Calculated properties

Formula, Symmetry, Method, Bulk elastic modulus [GPa]
Cd4MgSe5, R3m, PET-OMat-S (machine-learned potential), 45
Mg2CdZn3O6, Cm, MACE-MPA-0 (machine-learned potential), 112
BiI6Sb, P312, PET-MAD-S 1.6+D3(BJ) (machine-learned potential), 11
C5Hf2WZr2, R-3m, PET-OMat-S (machine-learned potential), 248
Mg2O4Pb, Fd-3m, MACE-MPA-0 (machine-learned potential), 125
Ag3Au2Pt, C2, EAM (force field), 150
In4SSe3, Pm, MACE-MPA-0+D3(BJ) (machine-learned potential), 27
AlAs3GaIn2Sb, Pmm2, PET-MAD-S 1.6 (machine-learned potential), 57
B2LaRh6Y, P4/mmm, SevenNet-l3i5 (machine-learned potential), 173
Ge3La2Ni3PdZn3, P3m1, PET-OMat-S (machine-learned potential), 94
Ba4O12SbScTa2, P4/mmm, MACE-MPA-0 (machine-learned potential), 119
Co2FeMn, Imm2, MEAM (force field), 192
O8P2ScY, I-4m2, GGA-PBEsol, 153
AsLi4P3Zn4, P-43m, PET-OMAD-S (machine-learned potential), 65
AsGaNiPd, Pmn21, MACE-MPA-0 (machine-learned potential), 103
Al4GaIn5P10, Pm, MACE-MPA-0+D3(BJ) (machine-learned potential), 83